First-principles data

## CdFeNiO4 (Cmcm)
PBE+U results
total magnetic moment per atom: 0.29 μB per atom

## TaV₃O₈ (#65), +0.8% biaxial strain in the (100) plane
PBEsol results
total magnetic moment per atom: 0.33 μB per atom

## FeCrGe (#194)
vdW-DF-cx results
total magnetic moment per atom: 1.36 μB per atom

## RuCo₃Si₄ (#146)
PBEsol results
total magnetic moment per atom: 0.10 μB per atom

## MnFePd₃Ni₃ (#115)
revTPSS results
total magnetic moment per atom: 1.24 μB per atom

## Li₃IrMn₂O₆ (#12)
PBE+U results
total magnetic moment per atom: 0.67 μB per atom

## HfMo₂ReS₈ (#156)
MS2 results
total magnetic moment per atom: 0.04 μB per atom

## NbWV₂Se₈ (#156), at 6 GPa
PBE results
total magnetic moment per atom: 0.11 μB per atom

## WMo₂ReTe₈, two-dimensional (2D) nanosheet
PBEsol results
total magnetic moment per atom: 0.05 μB per atom

## CoBrCl, sheet
r2SCAN results
total magnetic moment per atom: 1.00 μB per atom

## EuMn₂Sb₂ (#156), at 6 GPa
PBEsol+U results
total magnetic moment per atom: 1.41 μB per atom

## Ni (Fm-3m)
PBEsol results
total magnetic moment per atom: 0.62 μB per atom
expt.: saturation moment per atom 0.6 μB (fcc)